Computed values

Task: estimate the r²SCAN result for K2BeO2 (P21/c, monoclinic).
Answer: density 2.49 g/cm³, decomposition energy (negative if stable) 1 meV/atom and E_coh per atom 4.24 eV atom⁻¹

Task: estimate the optB86b-vdW result for Pb(AsF6)F3 (C2/c, monoclinic).
Answer: density 4.87 g/cm³ and decomposition energy (negative if stable) 24 meV/atom

Task: estimate the optB86b-vdW result for Lu3PtTeI2 (R3m, rhombohedral).
Answer: density 8.92 g/cm³, decomposition energy (negative if stable) 53 meV/atom and DOS at EF 0.58 per eV per atom

Task: estimate the r2SCAN+rVV10 result for TiO2 (I-42d).
Answer: density 1.91 g/cm³, decomposition energy (negative if stable) 211 meV/atom and E_coh per atom 6.71 eV atom⁻¹
When TiO2 (phase not stated) is measured, the density is 4.3 g/cm³ and the cohesive energy is 435 kcal/mol.

Task: estimate the r²SCAN result for BaRh2B2 (Fddd, orthorhombic).
Answer: density 7.57 g/cm³, decomposition energy (negative if stable) 47 meV/atom, E_coh per atom 5.59 eV atom⁻¹ and DOS at EF 0.23 per eV per atom

Task: estimate the r2SCAN+rVV10 result for UO3 (Pm-3m, cubic).
Answer: density 6.73 g/cm³, decomposition energy (negative if stable) 39 meV/atom and E_coh per atom 6.84 eV atom⁻¹
Experimentally, it has a density of 6.7 g/cm³ (δ, cubic).

Q: What does r²SCAN give for WAl12 (Im-3)?
A: The density is 3.94 g/cm³, the decomposition energy (negative if stable) is 17 meV/atom, the E_coh per atom is 3.99 eV atom⁻¹ and the DOS at EF is 0.27 per eV per atom.
In experiments on WAl12 (Im-3), the density is 3.88 g/cm³ (cubic).

Task: estimate the r²SCAN result for YCo2B2C (I4/mmm).
Answer: density 6.20 g/cm³, decomposition energy (negative if stable) 30 meV/atom, E_coh per atom 6.02 eV atom⁻¹ and DOS at EF 0.40 per eV per atom